First-principles data

According to DFT (LDA), Si-site Al in GeSi2O6 in C2, #5 (with 25% aluminum) has a cell spin magnetic moment of 1 Bohr magnetons and a largest on-site spin moment of 0.278 Bohr magnetons.
At the DFT (PBE) level, P-site Ge in WZ InP (with 25% germanium) (remark: doubtful) shows a cell spin magnetic moment of 0.182 Bohr magnetons and a largest on-site spin moment of 0.064 Bohr magnetons.
At the rSCAN level, P-site Si (next to 4 Ga) in ordered Ga0.75Al0.25P in P-4m2, #115 (1/16 substitution) (remark: doubtful) shows a cell spin magnetic moment of 0.267 Bohr magnetons and a largest on-site spin moment of 0.045 Bohr magnetons.
According to DFT (PBEsol), S-site Bi (site 2 of 2) in Mg3S2Se in P3m1, #156 (1/8 substitution) (remark: doubtful: the moment doesn't fit the electron count, so bands are partly filled on this k-mesh) has a cell spin magnetic moment of 0.776 Bohr magnetons and a largest on-site spin moment of 0.267 Bohr magnetons.
At the DFT (PBEsol) level, a neutral missing Y atom in zircon-type YPO4 (supercell of 36 atoms) shows a cell spin magnetic moment of 3 Bohr magnetons and a largest on-site spin moment of 0.265 Bohr magnetons.
According to DFT (PBE), a neutral Ni vacancy in W2Ni3Si in P63/mmc (36-atom cell) (remark: doubtful) has a cell spin magnetic moment of 1.039 Bohr magnetons.
At the DFT (PBEsol) level, Ga-site Zn in GaN (1/18 substitution) (remark: doubtful) shows a cell spin magnetic moment of 0.306 Bohr magnetons and a largest on-site spin moment of 0.035 Bohr magnetons.
According to DFT (PBE), neutral H in an interstitial position in graphite (C) in P63/mmc, #194 (supercell of 36 atoms) (remark: doubtful: the moment doesn't fit the electron count, so bands are partly filled on this k-mesh) has a cell spin magnetic moment of 0.702 Bohr magnetons and a largest on-site spin moment of 0.047 Bohr magnetons.
At the DFT (PBEsol) level, a neutral missing F atom in rutile-type CoF2 (-1.6% biaxial strain in the (001) plane, 24-atom supercell) shows a cell spin magnetic moment of 23 Bohr magnetons and a largest on-site spin moment of 2.502 Bohr magnetons.
According to DFT (r2SCAN), S substituting for Br in a sheet of NiBr2 (1 in 24) has a cell spin magnetic moment of 23 Bohr magnetons and a largest on-site spin moment of 1.536 Bohr magnetons.
At the mBJ level, O-site As in ordered Sr0.5Ca0.5O in R-3m, #166 (1/14 substitution) shows a cell spin magnetic moment of 1 Bohr magnetons and a largest on-site spin moment of 0.418 Bohr magnetons.
At the DFT (r2SCAN) level, a neutral missing H atom in orthorhombic NaH2N (supercell of 32 atoms) shows a cell spin magnetic moment of 1 Bohr magnetons.
According to DFT (PBEsol), a neutral missing O atom (next to 1 Sc and 1 Ta) in Ba2ScTaO6 in P4/mmm, #123 (supercell of 30 atoms) (remark: doubtful: the moment doesn't fit the electron count, so bands are partly filled on this k-mesh) has a cell spin magnetic moment of 0.543 Bohr magnetons and a largest on-site spin moment of 0.030 Bohr magnetons.
At the DFT (PBEsol) level, S-site P in CaS in R-3m, #166 (doped at 1 in 16, biaxially strained by +1.2% in the (111) plane) shows a cell spin magnetic moment of 1 Bohr magnetons and a largest on-site spin moment of 0.550 Bohr magnetons.
At the DFT (PBE) level, P-site Si (site 2 of 2) in Lu4P2S3 in P-6m2, #187 (1/6 substitution) (remark: doubtful) shows a cell spin magnetic moment of 0.407 Bohr magnetons and a largest on-site spin moment of 0.060 Bohr magnetons.
At the DFT (LDA) level, a neutral missing B atom (site 2 of 2) in BN in P-6m2, #187 (supercell of 48 atoms) shows a cell spin magnetic moment of 3 Bohr magnetons and a largest on-site spin moment of 0.672 Bohr magnetons.
At the DFT (PBE) level, Zr-site Nb in monoclinic ZrO2 (with 12.5% niobium) shows a cell spin magnetic moment of 1 Bohr magnetons and a largest on-site spin moment of 0.395 Bohr magnetons.
At the DFT (PBEsol) level, P-site Ge (next to 1 Ga and 3 In) in ordered In0.5Ga0.5P in R3m, #160 (with 6.25% germanium) (remark: doubtful: the moment doesn't fit the electron count, so bands are partly filled on this k-mesh) shows a cell spin magnetic moment of 0.556 Bohr magnetons and a largest on-site spin moment of 0.075 Bohr magnetons.
At the RPBE level, Ti substituting for Al (next to 4 P) in Al3P2As in I-4m2 (1 in 15) shows a cell spin magnetic moment of 1 Bohr magnetons and a largest on-site spin moment of 0.735 Bohr magnetons.
At the DFT (PBE) level, a neutral missing Al atom (site 4 of 4) in ordered AlP0.75Sb0.25 in R3m, #160 (supercell of 32 atoms) shows a cell spin magnetic moment of 1.075 Bohr magnetons and a largest on-site spin moment of 0.190 Bohr magnetons.
According to DFT (PBEsol), Ti-site Ga in Mg2TiGeO6 in R3, #146 (1/4 substitution) has a cell spin magnetic moment of 0.998 Bohr magnetons and a largest on-site spin moment of 0.085 Bohr magnetons.
According to DFT (PBEsol), a neutral Y vacancy in YLuF6 in P2/m (32-atom cell) (remark: doubtful: the moment doesn't fit the electron count, so bands are partly filled on this k-mesh) has a cell spin magnetic moment of 2.839 Bohr magnetons and a largest on-site spin moment of 0.455 Bohr magnetons.
According to MS2, Se-site I in antifluorite Li2Se in Fm-3m, #225 (1/16 substitution) (remark: doubtful) has a cell spin magnetic moment of 0.110 Bohr magnetons and a largest on-site spin moment of 0.001 Bohr magnetons.
At the DFT (PBEsol) level, K-site Ba in cubic perovskite KNiF3 (with 25% barium) (remark: doubtful: the cells may be in different spin or electronic states, so their differences needn't come from the stated change) shows a cell spin magnetic moment of 7 Bohr magnetons.
At the DFT (PBE) level, a neutral N vacancy in Mg3NH3 in Pm-3m (56-atom cell) (remark: doubtful: a missing or small moment may come from starting with too little spin, or none) shows a cell spin magnetic moment of 0.000 Bohr magnetons and a largest on-site spin moment of 0.000 Bohr magnetons.
According to HSE03, a neutral H interstitial in wurtzite ZnS in P63mc (under -0.5% of biaxial strain in the (0001) plane, 36-atom cell) (remark: doubtful) has a cell spin magnetic moment of 1 Bohr magnetons.
According to DFT (r2SCAN), O-site N (site 2 of 4) in ordered Ba0.5Sr0.5TiO3 in Amm2, #38 (with 16.7% nitrogen) has a cell spin magnetic moment of 1 Bohr magnetons and a largest on-site spin moment of 0.643 Bohr magnetons.
At the DFT (PBEsol) level, a neutral Al vacancy (site 2 of 2) in GaAl2B2As5 in Imm2 (50-atom cell) (remark: doubtful) shows a cell spin magnetic moment of 0.215 Bohr magnetons and a largest on-site spin moment of 0.027 Bohr magnetons.
At the DFT (PBEsol) level, a neutral Sc-on-Ta antisite defect in ScTaO4 in Cmmm, #65 (in-plane biaxial strain of -1.6%, (001)-oriented ({001} in the tetragonal setting), supercell size 24 atoms) (remark: doubtful: the moment doesn't fit the electron count, so bands are partly filled on this k-mesh) shows a cell spin magnetic moment of 0.888 Bohr magnetons and a largest on-site spin moment of 0.190 Bohr magnetons.
According to DFT (r2SCAN), N substituting for O (6-fold site) in BaZrO3 in I4/mcm (8.33% N) has a cell spin magnetic moment of 1.001 Bohr magnetons.
At the DFT (PBEsol) level, Ga-site Zn in ScCu2GaO4 in P-3m1, #164 (1/4 substitution) shows a cell spin magnetic moment of 1 Bohr magnetons and a largest on-site spin moment of 0.098 Bohr magnetons.
According to TPSS, a neutral missing Zn atom in MgZnSiO4 in Imma, #74 (supercell of 28 atoms) has a cell spin magnetic moment of 1.984 Bohr magnetons and a largest on-site spin moment of 0.191 Bohr magnetons.